DFT results

PtPdHg2 [C2/m] | PBE | average nearest-neighbor distance at the 12-coordinate Hg site: 2.994 Å